Calculated properties

Crystal; Space group; System; Theory; Remark; Result; experiment
delafossite YCuO₂; No. 166; P(Cu), 1-in-13 replacement; DFT-HSE06; -; "calculated maximum bandgap in the neighbourhood of the Fermi energy 2.039 eV; calculated energy gap between occupied and unoccupied states 2.039 eV; total spin magnetic moment of the cell 2 μB; largest on-site spin moment 0.496 μB"; undoped YCuO2 (phase not stated): optical gap 3.5 eV
Rh₃In₄; No. 166; neutral V(In) (7-fold site), supercell size: 28 atoms; BEEF-vdW; -; electronic density of states near the Fermi level (within about 0.4 eV) 0.530 states/eV per atom; -
Al₃P₂As; No. 4; Si(P) (site 2 of 2), 1-in-16 replacement; DFT (LDA); doubtful: it includes the strain energy of another functional's geometry; substitution energy E_sub 2.58 eV; -
TaNb₂Mo₅; No. 139; -; DFT-HSE06; -; electronic density of states near the Fermi level (within about 0.2 eV) 0.446 states/eV per atom; -
ZrTiNbN3; C2/c; -; r2SCAN+D3(BJ)+SOC; -; electronic density of states near the Fermi level (within about 0.4 eV) 0.408 states/eV per atom; -
LiFeO₃; No. 1; Mn(Fe) (site 2 of 2), 1-in-6 replacement; DFT-r2SCAN; not the ground state; "lattice parameter along the a axis 4.766 Å; lattice parameter b 4.825 Å; lattice parameter c 5.125 Å; average nearest-neighbor distance at the 6-coordinate dopant site 1.853 Å; relative variation of the volume per atom 0.946 %"; -
Nb2GaN; P63/mmc; -; PET-OMAD-S (machine-learned potential); -; bulk modulus B_0 181 GPa; -
ordered Mg₀.₅Hg₀.₅S(010) surface; No. 8; 5.7 Å thin film; DFT-PBEsol; -; electron affinity (EA) 3.64 eV; -
TiMoC(112̄0) surface; No. 160; 6.0 Å thin film; DFT (LDA); -; electronic density of states near the Fermi level (within about 0.2 eV) 0.931 states/eV per atom; -
KMgSbCl₆(112̄0) surface; No. 149; 10.0 Å thin film; DFT-HSE06; -; "mean NN distance 2.508 Å; film thickness measured between the outermost atomic centers 9.993 Å; shortest interatomic contact 2.290 Å"; -
full-Heusler TiRu₂Si(110) surface; -; 18.9 Å thin film; DFT-r2SCAN; -; "mean NN distance 2.551 Å; film thickness measured between the outermost atomic centers 16.96 Å; shortest interatomic contact 2.467 Å"; -
ordered ZnS₀.₅Se₀.₅; No. 26; neutral Cuᵢ, supercell size: 32 atoms; AK13; -; "calculated maximum bandgap in the neighbourhood of the Fermi energy 2.292 eV; calculated energy gap between occupied and unoccupied states 0.000 eV"; -